Computed values

PBEsol run on Mg₃Hg₃Se₂Te₄ (P3m1) finished: lowest optical phonon frequency at Γ (imaginary shown as negative) = 13.97 1/cm
PBE0@PBE run on perovskite lanthanum lutetium oxide, uniaxially strained by +2% along [001] finished: calculated smallest valence-to-conduction band gap at the same k-point = 8.175 eV; vs measured: unstrained LaLuO3 (perovskite, Pnma): optical gap 5.6 eV
rev-vdW-DF2 run on PtPdSe₄ (platinum palladium selenide) (P2/m) finished: enthalpy of formation = -0.34 eV/atom
PBE run on Zn₂SSe (P4̄m2), biaxial ε∥ = +1.6%, (110) plane (remark: without LO-TO splitting) finished: ω_max(Γ) = 268 1/cm
GW (G₀W₀@PBE) run on GeSi₂C₃ (P3m1), keeping the PbSi₂C₃ lattice finished: calculated E_gap = 2.00 eV
GLLB-SC run on MgB2ZrO6 (R-3) finished: average electron effective mass = 2.12 m_0
r2SCAN run on In₂AsP (P4̄m2) finished: calculated smallest valence-to-conduction band gap at the same k-point = 0.329 eV
PBEsol run on ZrTi₃Si₈ (zirconium titanium silicide) (Amm2), uniaxial strain ∥ [100]: +1.5%, transverse dimensions constant (remark: doubtful: the average over energy may be far from the value at the Fermi level itself, and can even change the other way) finished: DOS near EF (about ±0.4 eV) = 0.289 states/eV per atom
B3LYP run on KC (Immm) finished: calculated E_gap = 4.96 eV
r2SCAN run on Ti₂SSe₃ (P3m1) finished: DOS near EF (about ±0.2 eV) = 0.217 states/eV per atom
PBEsol run on AgAu₂Pt intermetallic (F4̄3m) finished: enthalpy of formation = 0.06 eV/atom
vdW-DF-cx run on Y₂S₃ (yttrium sulfide), 2D sheet, keeping the Y₂Se₃ lattice finished: electron affinity χ = 4.38 eV